According to r2SCAN meta-GGA, Cs2CaCl4 (I4/mmm) has an area fraction of {001} facets in the Wulff shape of 50 %.

At the r2SCAN meta-GGA level, Be2Ta3 (#127) shows an area fraction of {001} facets in the Wulff shape of 4.4 %.

According to r2SCAN meta-GGA, NiSb2O6 (#136) has an area fraction of {001} facets in the Wulff shape of 7.8 %.

According to r2SCAN+rVV10, PbSe2 (#140) has an area fraction of {001} facets in the Wulff shape of 1.5 %.

At the r2SCAN+rVV10 level, Tb5SiTe4 (I4/m) shows an area fraction of {001} facets in the Wulff shape of 35.5 %.

According to r2SCAN+rVV10, In4Rb (#139) has an area fraction of {001} facets in the Wulff shape of 7.3 %.

According to r2SCAN+rVV10, Hg2SnGeAs4 (I-4) has an area fraction of {001} facets in the Wulff shape of 0.1 %.

At the r2SCAN meta-GGA level, BaNd2Cr2O7 (I4/mmm) shows an area fraction of {001} facets in the Wulff shape of 32.6 %.